gaseous SiF3(OSiH3), name: trifluoro(siloxy)silane / r²SCAN-D4//ωB97X-D3(BJ) (remark: not checked against measurements; the ion is at best metastable) / adiabatic electron affinity EA_ad -0.31 eV / VDE (anion) 2.18 eV
AlIn3As4 (#215), Sn_{As} defect, ordered structure, atoms exchanged with the bulk elements / r²SCAN+rVV10 with HSE06 band edges (remark: not checked against measurements) / E_form (EF at midgap) 1.98 eV / stable charge state q at midgap EF 0.00 e
polar orthorhombic (Pca21) HfO2 with N on 6.25% of the anion sites and compensating vacancies on 3.12% of the O sites, fully relaxed Hf32O58N4 supercell / DFT-PBEsol (remark: not checked against measurements) / unit-cell edge length a 5.190 angstrom / unit-cell parameter b 5.041 angstrom / unit-cell parameter c 5.058 angstrom
one Al atom on suspended single-layer 1H-WS2 with two vertically aligned S vacancies, one per face, adsorption site, 79-atom periodic sheet / HSE06+rVV10 on r²SCAN+rVV10 geometries / highest occupied eigenvalue aligned to the electrostatic vacuum potential on the atom's side -5.67 eV / LUMO energy referenced to vacuum at the atom-bearing face -4.48 eV
AlRu (#221), P_{i} defect, P at its preferred site, with 2 Al and 4 Ru in its coordination shell / DFT-r2SCAN / QTAIM atomic charge q(P) -0.80 e / phosphorus atomic volume V from Bader partitioning 13.3 Å³
heavily doped InAs (F-43m) with 3.7% substitution of As by Ge ([Ge] = 6.6×10²⁰ cm⁻³), periodic impurity array (q = 0), undoped r2SCAN+rVV10 latt. params., w/o SOC / DFT-r2SCAN (remark: the same calculation in HSE06 missed its lab check) / Burstein–Moss shift ΔEBM (undoped host, rigid bands, same hole concentration) 0.431 eV / rigid-band m*_opt of the dopant-free host at matched hole concentration 0.478 m0 / unscreened ħω_p (undoped host, rigid bands, same hole concentration) 1.38 eV
amorphous In-Ga-Zn oxide (In:Ga:Zn = 1:2:1), O atom (bonded to 1 In, 2 Ga and 1 Zn; 3.17 Å from the defect) at an O vacancy holding one H (charge +1; as H on metal; the missing O was bonded to 3 Ga; nearest metals Ga at 1.9 Å, Ga at 2.3 Å, Ga at 2.3 Å, Zn at 2.5 Å and Ga at 3.4 Å) / LAK on r²SCAN geometries (remark: such values missed their lab check; a learned potential made the glass) / ¹⁷O quadrupolar coupling constant C_Q 1.69 MHz
amorphous SiO2 with 4.1 OH per nm², reaction [C7H17NO2Si]H* + HfCl4 → [C7H17NO2Si]HfCl3* + HCl at a full inhibitor layer of (3-aminopropyl)triethoxysilane (bound by APTES + H* → SiC7H18NO2* + C2H6O; 1.4 per nm²), less one molecule per cell,, 1.45 nm² cell / rev-vdW-DF2//r²SCAN+rVV10 (remark: not checked against measurements; one patch of a glass that a learned potential made; the slab has a lower form) / reaction energy before product desorption, relative to the separated reactants 0.78 eV / reaction energy to the fully separated products, referenced to the separated reactants 0.78 eV
gaseous Zr(allyl)Cl3, name: (allyl)trichlorozirconium / binary-encounter-Bethe (BEB) theory on Hartree-Fock orbitals with an ωB97M-V threshold (remark: not checked against measurements; Hartree-Fock's electronic state may differ from DFT's) / ⟨σ_ion v⟩ for Maxwellian electrons at kT_e = 2 eV 4e-16 m³/s / ⟨σ_ion v⟩ for Maxwellian electrons at kT_e = 3 eV 3.5e-15 m³/s / ⟨σ_ion v⟩ for Maxwellian electrons at kT_e = 5 eV 2.4e-14 m³/s / ⟨σ_ion v⟩ for Maxwellian electrons at kT_e = 10 eV 1.3e-13 m³/s
decomposition of chemisorbed or physisorbed Ti(NH)Br to surface-bound TiNBr and H on N/Ti-terminated TiN(100) / r²SCAN+rVV10//rev-vdW-DF2 (remark: the same calculation in rev-vdW-DF2 missed its lab check; the barrier may be too low, as DFT didn't follow the whole path) / Ea from the adsorbed reactant 0.97 eV
a-In–Ga–Zn–O with cation ratio In:Ga:Zn = 4:2:3, O atom (bonded to 2 In, 1 Ga and 1 Zn; 2.77 Å from the defect) at an O vacancy (charge 0; the missing O was bonded to 3 In and 1 Zn; nearest metals In at 1.9 Å, In at 2.2 Å, Zn at 2.3 Å, In at 2.3 Å and Zn at 3.2 Å) / DFT-r2SCAN (remark: such values missed their lab check; a learned potential made the glass; it may ionize in a larger cell) / ¹⁷O quadrupolar coupling constant C_Q 1.96 MHz / electric-field-gradient (EFG) asymmetry η 0.14
ZnGaInO4 (#10), Rh_{Ga} defect, ordered cation arrangement, net magnetization 2 μB (q = 0), 1 μB (q = -1) / HSE06 + one-dimensional multiphonon theory (remark: from an extrapolated curve; other routes probably dominate; such values missed their lab check badly, and real capture can be far faster) / direct multiphonon-emission cross section for valence-band hole capture at 300 K, q = -1 7.9e-24 cm² / direct multiphonon-emission cross section for valence-band hole capture at 450 K, q = -1 4.3e-22 cm² / direct multiphonon hole capture coefficient at 300 K for the defect in charge state -1 6.4e-17 cm³/s / Ea(σp) near 300 K, q = -1 before capture 0.23 eV
amorphous Al2O3 film surface with an areal OH density of 7.2/nm², inhibitor layer of (3-aminopropyl)triethoxysilane (bound by APTES + OH* → SiC9H22NO3* + H2O), surface cell area 1.11 nm² / r²SCAN+rVV10 (remark: this method missed its lab check on layers' densities and losses; another form of the layer is likelier; one patch of a glass that a learned potential made; some protons have moved; the full layer is unfavourable at 200 °C and 100 Pa; the slab has a lower form) / reaction energy per additional molecule on increasing the coverage from 1.8 to 2.7 nm⁻² -0.16 eV / reaction energy per additional molecule on increasing the coverage from 2.7 to 3.6 nm⁻² 1.32 eV
Al2O3/In0.5Ga0.5As(001) with the substrate ending in a cation plane, In atom (bonded to 4 As at 2.61 to 2.63 Å; 9.3 Å into the In0.5Ga0.5As from the interface) in a stack / r²SCAN ΔSCF on HSE06 geometries (remark: atoms' shifts narrowly missed their lab check; one small model of the interface; the alloy is an ordered stand-in) / In 3d chemical shift from the average binding energy in the bulk-like region of the In0.5Ga0.5As -0.01 eV
splitting of MoO2(CH3)Cl* into co-products MoO2Cl* and CH3* on the (110) face of molybdenum / r²SCAN+rVV10//rev-vdW-DF2 (remark: the same calculation in rev-vdW-DF2 missed its lab check; the barrier may be too low, as DFT didn't follow the whole path) / Ea from the adsorbed reactant 0.37 eV
the bcc W(110) / 3.5 N atoms per nm² / bcc W(110) junction, listed from the bottom up, close-packed rows parallel / DFT-PBEsol (remark: the same calculation in r2SCAN missed its lab check; an idealized interface) / interface-stack work of separation, weakest plane 5.90 J/m²
Hf2Si2O5N2 (amorphous), reaction Si-N + NH3 → Si-NH2 + H-N of one molecule with one Si-N bond, at one 1.72 Å bond picked as typical, with the attacked Si bonded to 2 O and 2 N, and the leaving N to 3 Si at angles of 109° and 128° to the bond, with the molecule beside it, before it reacts / r²SCAN+rVV10 (remark: a learned potential made the glass) / partial charge of the attacked silicon from Bader analysis 3.15 e / leaving N Bader charge -2.30 e / Bader charge of the nitrogen from the molecule -1.44 e / QTAIM charge of the transferred H atom 0.48 e
gaseous Mo(NMe2)5 / PBE0-D3(BJ) / shortest Mo-N distance, centre to ligand 1.948 angstrom / longest Mo-N bond length, centre to ligand 2.004 angstrom / IAO partial charge of the central Mo atom 1.41 e / Bader partial charge on the Mo centre 2.23 e
Rh (Fm-3m), Ge on Rh's site next to a vacancy of Rh, in the lowest form on its migration path / RPBE (remark: the same calculation in PBEsol missed its lab check) / Ω_rel -4.4 Å³
amorphous In-Ga oxide (In:Ga = 1:2), O atom (bonded to 2 In and 2 Ga at 1.83 to 2.27 Å), defect-free, quenched sample 1 / r²SCAN with semicore states (remark: such values missed their lab check; a learned potential made the glass) / ¹⁷O quadrupolar coupling constant C_Q -1.62 MHz
Ir2CaGe2 (#139), r2SCAN lattice parameters and atomic positions / r²SCAN + Boltzmann transport with a constant mean free path (remark: this method missed its lab check; the bands' parts of the mean Hall coefficient nearly cancel, so unequal scattering could change even its sign) / apparent charge-carrier density from the modulus of the mean Hall constant at 295 K 11.6 ×10²² cm⁻³ / carrier Hall mobility normalised to a mean free path of 1 nm at 295 K 0.282 cm²/(V s)
initially bare Al(100), after adsorbing 6.3 O per nm², reaction H2O(g) → O(surface) + H2(g), 1.27 nm² cell / RPBE//r²SCAN+rVV10 (remark: r2SCAN+rVV10 missed its lab check; a rebuilt layer, which a real surface needn't reach) / avg. reaction energy, zero to current coverage -1.81 eV
zinc-blende AlAs (#216), Ni_{i} defect / r²SCAN with HSE06 band edges (remark: a lower state may be missing; less sure for a partly filled d or f shell) / (+1/0) defect level above the top of the valence band 0.61 eV / (+1/0) defect level below the bottom of the conduction band 1.48 eV
Ir(111) under a methylated silica monolayer that faces it with 2 methyl groups and 2 hydroxyl groups per Si8O12 cell, as a model for low-κ dielectrics / rev-vdW-DF2 (remark: not checked against measurements; an idealized interface) / work of adhesion per unit area 0.202 J/m²
freestanding (112)-oriented tetragonal ZrO2 (P42/nmc) thin film with a thickness of 8 cation layers, orientation referred to a 3.6 Å × 3.6 Å × 5.2 Å cell, in-plane strain εxx = εyy = -1.5%, uncovered faces / r²SCAN+rVV10 (remark: not checked against measurements; the k-mesh can miss a band edge) / mean IE of the two faces 6.08 eV / electron affinity E_vac − EC (avg. of both sides) 2.40 eV / calculated band gap Eg (counting any surface states) 3.67 eV
gas-phase electron-impact dissociative ionization e + CH2SiH3 → SiH2CH2⁺ + H + 2e, parent molecule: silylmethyl radical / CCSD(T)//ωB97X-D3(BJ) (remark: not checked against measurements) / thermochemical onset at 0 K 11.12 eV
Re(0001) whose terrace holds 1.0 Cl atoms per nm², etch step *Re + *Cl → ReCl(g) (the Re is an adatom, and takes Cl from the terrace), 1.05 nm² supercell / rev-vdW-DF2//r²SCAN+rVV10 (remark: not checked against measurements) / reaction barrier 0.61 eV / Ea,rev (from the adsorbed products) 0.85 eV
third transition state (TS3) on the pathway in which OH⁻ attacks GeCl2(OH)-OGeH3 (a cluster representing GeO2) in water and cleaves its Ge–O bond, 3 further explicit waters, etchant at 1 mol/L, associative path; at this point: 3 H transfers / B3LYP-D4/C-PCM / Ge–O(leaving group) distance 1.861 angstrom / absolute value of the imaginary frequency 682 cm^-1
a-BN (sp²), reaction B-N + NH3 → B-NH2 + H-N of one molecule with one B-N bond, single reaction site chosen for low ETS and low E_product, 1.51 Å bond, first shell of attacked B: 3 N, of leaving N: 3 B, θ at N = 105° and 135° relative to the bond / PBE0-D3(BJ) on r²SCAN+rVV10 geometries (remark: the glass is a bond-switching model; the highest of 2 saddles) / calculated band gap Eg at Γ for the transition structure 4.34 eV
W5Si3 (#140), jump of one matrix tungsten atom into an adjacent vacant tungsten site, start site W 16k, end site W 4b, hop length 3.02 Å, fractional (Δx, Δy, Δz) = (0.08, 0.28, -0.25) / DFT-r2SCAN (remark: not checked against measurements) / activation barrier for the jump 3.95 eV / migration energy of the reverse jump, Em,rev 3.19 eV
Rh3Y2Ge (#166) / TASK (remark: not checked against measurements) / ρλ along the a axis at constant λ 19.6 ×10⁻¹⁶ Ω m² / ρ₀λ product along c (constant mean free path approximation) 8.54 ×10⁻¹⁶ Ω m² / direction-averaged ρ₀λ product (constant mean free path approximation) 13.7 ×10⁻¹⁶ Ω m²
Pca2_1 Hf0.5Zr0.5O2:(Ga,Sc) with 3.12% Ga and 3.12% Sc on the cation sublattice and 1.56% charge-compensating V_O on the O sublattice, σ = 0, Hf15Zr15GaScO63 SQS (one configuration), homogeneous P reversal through Pbcm, O anions traversing the metal planes / DFT-r2SCAN (remark: not checked against measurements) / energy barrier to polarisation reversal, ΔEb 147.6 meV per formula unit / ΔE between final and initial polarization states, E_final − E_initial, with dopants kept on their original sites 0.1 meV per formula unit / ½ΔP on switching, c-axis component 69.4 μC/cm2